First-principles data

Formula; Symmetry; Case; Theory; Remark; ω_max(Γ) [cm-1]
orthorhombic ZrSi₂C₃; Pmm2; -; DFT (r2SCAN); without LO-TO splitting; 822
WRh; P4/mmm; -; PET-OMat-S (machine-learned potential); without LO-TO splitting; 174
YAlO3; R-3c; +1.2% biaxial strain in the (0001) plane; DFT (r2SCAN); without LO-TO splitting; 760
orthorhombic Mo₂MnVPt₄ intermetallic; Cmmm; on the lattice of Ta2MnVPt4; SevenNet-l3i5 (machine-learned potential); without LO-TO splitting; 217
tetragonal Au₂InZn₃ intermetallic; P4̄m2; -; DFT (PBEsol); without LO-TO splitting; 176
tetragonal IrIn₆ intermetallic; P4/mmm; -3% biaxial strain in the (001) plane, other dimensions held; DFT (r2SCAN); without LO-TO splitting; 179
monoclinic TiHfS₃Se; Cm; -; rVV10; "doubtful: it relaxed to a cell whose proportions differ from the given one's by over 8%; without LO-TO splitting"; 328
monoclinic Ta₂CrTiMn₂ intermetallic; C2/m; on the lattice of Ta2CrMn2Co; DFT (r2SCAN); without LO-TO splitting; 468
CaLa2HfO6; R3; -; DFT (r2SCAN); without LO-TO splitting; 667
CuAlSe2; P42/m; +2.25% biaxial strain in the (001) plane, other dimensions held; DFT (r2SCAN); without LO-TO splitting; 434
rhombohedral In₂Al₅As₄Bi₃; R3m; +0.8% uniaxial strain along [1-100]; DFT (r2SCAN); without LO-TO splitting; 362
Sc6O; P-31m; -4.5% uniaxial strain along [0001]; AM05; without LO-TO splitting; 385